According to r2SCAN shifted to the HSE06 gap, Tc₂Lu₅O₁₂ [C2/m] has a computed blueshift of the absorption onset from the bandgap of 0.27 eV, an energy at which direct absorption first reaches 10 per micrometre of 1.99 eV, a coefficient of direct absorption for 589 nm light of 11 per μm and a theoretical maximum power conversion efficiency of a 0.5 μm thick solar cell from direct absorption of 20.9 %.

According to r2SCAN, SnMgSc₂ [P4/mmm] has a shear modulus of elasticity of 44.4 GPa, an E of 109 GPa, a Poisson's ratio of 0.23, a density ρ of 4.34 g/cm³, a bulk modulus B of 66.4 GPa and an elastic anisotropy index Aᵁ of 0.57.

According to r2SCAN+rVV10, ThCs₂Cl₆ [P-3m1] has an effective electron mass in the c direction of 24 m₀.

According to r2SCAN, Pd₂IrCr [P4/mmm] has a bare intraband plasma frequency ħω_p of 5.58 eV, a smallest principal Drude plasma energy ħω_p of 5.44 eV, an energy of the lowest plasmon mode of 21.77 eV, a plasmonic FOM (−Re ε/Im ε) at 633 nm of 0.84, an αs (opaque sample) of 26 % and a daylight transmission at 10 nm thickness of 21 %.